| Crystal | Space group | System | Method | Remark | Result |
|---|---|---|---|---|---|
| rubidium hexafluorostannate(IV) | P-3m1 | - | DFT (r2SCAN) | - | energy of formation -3.00 eV/atom |
| RuMoCl6 | R32 | - | r²SCAN+U+rVV10 | - | density 3.65 g/cm³; energy above competing phases 36 meV/atom; states at Fermi level 0.32 per eV per atom |
| Fe7RhH | Cm | - | DFT (r2SCAN) | - | largest atomic moment 3.00 μB; magnetisation 2.31 T; size of the spin polarisation at Fermi level 10 %; lead of parallel spins over the best other order 151 meV per magnetic atom |
| Nb5SiB2 | I4/mcm | - | DFT (PBE) | - | energy of formation -0.67 eV/atom |
| RbAlS2 | C2/c | - | HSEsol | - | net moment 0.00 μB/atom |
| lithium chromite | I41/amd | - | r²SCAN+U | - | energy of formation -2.37 eV/atom |
| Ba4Co3O7 | I-43m | - | a learned potential | - | height above the crystal of the lowest other structure that a search finds, as a learned potential, and not DFT, relaxes both -82 meV per atom |
| NiRhZnGa | F-43m | - | DFT (r2SCAN) | - | volume 12.6 Å³/atom |
| ordered K0.5Li0.5Sn | C2/c | no spin | DFT (r2SCAN) | - | volume 33.5 Å³/atom |
| CdZnNCl | Pnma | - | hybrid DFT (HSE06) | - | calculated least direct gap 2.87 eV |
| NaNi3O6 | C2/m | - | DFT (r2SCAN) | - | largest atomic moment 1.98 μB; magnetisation 0.30 T |
| ScB2O4F | Amm2 | - | hybrid DFT (HSE06) | - | calculated band gap 6.27 eV |
| Sr8Ni8O23 | Pm | - | r²SCAN+U | - | net moment 0.00 μB/atom |
| Ta2GeN | P63/mmc | - | DFT (r2SCAN) | - | density 13.37 g/cm³; energy above competing phases 269 meV/atom; cohesive energy 6.72 eV/atom; states at Fermi level 0.45 per eV per atom |
| Hf3Co2Si3 | Cmcm | - | DFT (r2SCAN) | the magnetic order is undecided | net moment 0.16 μB/atom |
| Ti2B2C | R-3m | compare: mixture | DFT (PBEsol) | - | volume in PBEsol 9.00 Å³ per atom; formation energy in PBEsol -1.037 eV per atom |